DFT results

ordered Sn0.375Ge0.25Si0.375 (Pmm2, no. 25), neutral Ge-on-Sn antisite (GeSn) (site 2 of 3), 32-atom cell, from the pure elements by WC => formation energy E_f -0.14 eV
Ca2Rh3AlSi4 (P-4m2), neutral Rh-on-Ca antisite, 30-atom cell, from the pure elements by GGA-PBEsol => formation energy E_f 1.90 eV
ordered Hg0.5Zn0.5S0.5Se0.5 (Pm, no. 6), neutral S-on-Se antisite (SSe) (next to 3 Hg and 1 Zn), 32-atom cell, from the pure elements by r²SCAN => formation energy E_f -0.15 eV
Cd3InAlO6 (R3m, no. 160), neutral interstitial H atom (H_i), 33-atom cell, from the pure elements by HSE (remark: doubtful: it includes the strain energy of another functional's geometry) => formation energy E_f 0.04 eV
La8Bi4SbTe3 (R-3m, no. 166), neutral Bi-site vacancy (VBi) (site 2 of 2), 32-atom cell, from the pure elements by BEEF-vdW (remark: doubtful: it includes the strain energy of another functional's geometry) => formation energy E_f 3.21 eV
Tl2Cr2PbO8 (R-3m, no. 166), neutral Cr-site vacancy (VCr), 26-atom cell, from the pure elements by DFT-LDA (remark: doubtful: it includes the strain energy of another functional's geometry) => formation energy E_f 10.64 eV
GaAl5As3Sb3 (Pm, no. 6), neutral Sb-site vacancy (VSb) (site 2 of 3), 24-atom cell, from the pure elements by DFT-LDA (remark: doubtful: it includes the strain energy of another functional's geometry) => formation energy E_f 3.40 eV
ordered Sn0.1Ge0.1Si0.8 (P1, no. 1), neutral Si-site vacancy (VSi) (site 2 of 8), 30-atom cell, from the pure elements by r²SCAN => formation energy E_f 2.66 eV
ordered Y3Sc0.5Ga0.5N4 (P2/m, no. 10), neutral interstitial Li atom (Li_i), 32-atom cell, from the pure elements by r²SCAN (remark: doubtful: a reported test of magnetic order or of stability may not show what is said of it) => formation energy E_f 0.53 eV
FeIr4Co3 (I4/mmm, no. 139), neutral Ir-on-Co antisite (IrCo) (next to 4 Fe and 8 Ir), 32-atom cell, from the pure elements by r²SCAN => formation energy E_f -0.26 eV
InGa3Sb4 (Pm), neutral Sb-on-In antisite, 32-atom cell, from the pure elements by GGA-PBEsol (remark: doubtful) => formation energy E_f 1.24 eV
Ti3Co2Ga3 (P31m, no. 157), neutral Ga-site vacancy (VGa), 24-atom cell, from the pure elements by vdW-DF2 (remark: doubtful: it includes the strain energy of another functional's geometry) => formation energy E_f 1.30 eV